Calculated properties

Calculations on an In atom (bonded to 4 O; 3.12 Å from the defect) at interstitial H (charge -1; as H on metal; nearest metals In at 1.9 Å, In at 2.8 Å, In at 2.8 Å, In at 3.1 Å and In at 3.5 Å) in glassy In₂O₃ with r2SCAN (remark: such values missed their lab check, which had only other elements; a learned potential made the glass; usually not the lowest form at this charge) yield a ¹¹⁵In quadrupolar coupling constant C_Q of -194 MHz and an asymmetry parameter of the nuclear quadrupole interaction of 0.64. With HSE06 on r²SCAN geometries, we obtain for an In atom (bonded to 5 O; 2.51 Å from the defect) at interstitial H (charge +1; as a hydroxyl; nearest metals Zn at 2.3 Å, Zn at 2.4 Å, In at 2.5 Å, In at 2.7 Å and Zn at 2.9 Å) in In-Zn-O in the amorphous phase (In:Zn at. ratio 1:5) (remark: such values missed their lab check, which had only other elements; a learned potential made the glass) a ¹¹⁵In quadrupolar coupling constant C_Q of -190 MHz. Calculations on an In atom (bonded to 6 O; 3.84 Å from the defect) at an O vacancy holding one H (charge -1; as H on metal; the missing O was bonded to 1 In and 2 Ga; nearest metals In at 1.5 Å, Ga at 2.1 Å, Ga at 2.1 Å, In at 3.2 Å and Ga at 3.4 Å) in In-Ga-O in the amorphous phase (In:Ga at. ratio 2:1) with HSE06 on r²SCAN geometries (remark: such values missed their lab check, which had only other elements; a learned potential made the glass; the structure isn't a minimum in HSE06; it may ionize in a larger cell; metals trap two of the electrons, and in HSE06 such forms are almost never as stable as charge +1) yield a ¹¹⁵In quadrupolar coupling constant C_Q of 351 MHz. With HSE06 on r²SCAN geometries, we obtain for an In atom (bonded to 6 O at 2.16 to 2.34 Å) in non-crystalline In–Ga–Zn oxide with [In]:[Ga]:[Zn] = 3:1:1 (defect-free, quenched sample 6) (remark: such values missed their lab check, which had only other elements; a learned potential made the glass; the sign means little, as η is near 1) a ¹¹⁵In quadrupolar coupling constant C_Q of 109 MHz. With r2SCAN, we obtain for an In atom (bonded to 6 O at 2.11 to 2.42 Å) in In-Zn-O in the amorphous phase (In:Zn at. ratio 5:1) (defect-free, quenched sample 4) (remark: such values missed their lab check, which had only other elements; a learned potential made the glass) a ¹¹⁵In quadrupolar coupling constant C_Q of 176 MHz and an asymmetry parameter of the nuclear quadrupole interaction of 0.28. With r2SCAN, we obtain for an In atom (bonded to 5 O; to 6 O without the defect; 2.44 Å from the defect) at an O vacancy with one H 2.7 Å away (charge -1; as H on metal; the missing O was bonded to 3 In and 1 Zn; the metals nearest to the vacant site are In at 1.5 Å, In at 2.1 Å, Zn at 2.2 Å, In at 2.4 Å and In at 3.7 Å) in In-Zn-O in the amorphous phase (In:Zn at. ratio 2:1) (remark: such values missed their lab check, which had only other elements; a learned potential made the glass; it may ionize in a larger cell; metals trap two of the electrons, and in HSE06 such forms are almost never as stable as charge +1) a ¹¹⁵In quadrupolar coupling constant C_Q of 224 MHz and an asymmetry parameter of the nuclear quadrupole interaction of 0.57. With HSE06 on r²SCAN geometries, we obtain for an In atom (bonded to 6 O; 3.90 Å from the defect) at an O vacancy holding one H (charge +1; as H on metal; the missing O was bonded to 1 In and 2 Ga; nearest metals Ga at 1.8 Å, In at 2.3 Å, Zn at 2.8 Å, Zn at 2.8 Å and Zn at 3.1 Å) in amorphous In-Ga-Zn oxide (In:Ga:Zn = 1:2:1) (remark: such values missed their lab check, which had only other elements; a learned potential made the glass) a ¹¹⁵In quadrupolar coupling constant C_Q of 155 MHz. Calculations on an In atom (bonded to 6 O at 2.10 to 2.33 Å) in amorphous In-Ga-Zn oxide (In:Ga:Zn = 2:1:2) (defect-free, quenched sample 7) with HSE06 on r²SCAN geometries (remark: such values missed their lab check, which had only other elements; a learned potential made the glass) yield a ¹¹⁵In quadrupolar coupling constant C_Q of -229 MHz.